Calculated properties

With PBE+U, we obtain for Eu7Tl3C2 (space group Cmmm) a magnetic moment of 4.2 μB/atom.
Calculations on CaPdBr6 (space group R-3) with RPBE yield a volume of 31 Å³/atom.
Calculations on a two-dimensional crystal of tungsten telluride with LDA yield an ionization potential of 5.0 eV.
With GGA-PBEsol, we obtain for SnGe3Si2N8 (space group C2) an electron effective mass of 0.28 m_e.